Computed values

compound	system	functional	remark	result
hydroxylated α-Al2O3(0001), with 15.3 bridging OH per nm²	O atom (in Cl3MoO; bonded to Mo) of the adsorbed product of the step O-H* + MoOCl4 → O-MoOCl3* + HCl, coverage 0.73 per nm²	r2SCAN ΔSCF on r2SCAN+rVV10 geometries	its lab check passed, but had no case like this; the product may have lower forms; less sure, as electrons probably drifted into a level that the hole pulls down	O 1s XPS binding energy referred to the vacuum level of the surface before adsorption and calibrated to a single measured peak 535.07 eV; binding energy offset of the oxygen 1s photoemission peak from the substrate's own peak 0.83 eV; final-state contribution to the O 1s core-level shift relative to the substrate peak -1.38 eV
amorphous SiO2 with 4.1 OH groups/nm²	surface O atom (bonded to Si, and to Si of the adsorbate; 0.4 Å below the adsorbate-free surface's top heavy atom) beside the adsorbed product of the step O-Si(nPr)Cl2* + H2O → O-Si(nPr)Cl(OH)* + HCl (earlier: Si(nPr)Cl3 binds at O-H and loses Cl as HCl), adsorbate coverage of 0.69 per nm²	HSE06 ΔSCF on r2SCAN+rVV10 geometries	its lab check passed, but had no case like this; one small patch, and a learned potential made the glass; the surface is metastable, as it has a lower form; the product may have lower forms	O 1s XPS binding energy referred to the vacuum level of the surface before adsorption and calibrated to a single measured peak 538.05 eV; binding energy offset of the oxygen 1s photoemission peak from the substrate's own peak -0.12 eV
bare m-HfO2(-111) surface	O atom (bonded to H and C, and to Hf of the surface) of intact adsorbed hexafluoroacetylacetone (enol), adsorbate coverage of 0.76 per nm²	r2SCAN ΔSCF on r2SCAN+rVV10 geometries	its lab check passed, but had no case like this; at best metastable, as a reacted form is lower	O 1s XPS binding energy referred to the vacuum level of the surface before adsorption and calibrated to a single measured peak 539.14 eV; binding energy offset of the oxygen 1s photoemission peak from the substrate's own peak 3.66 eV; O 1s initial-state shift vs. the substrate line 2.28 eV; final-state contribution to the O 1s core-level shift relative to the substrate peak 1.38 eV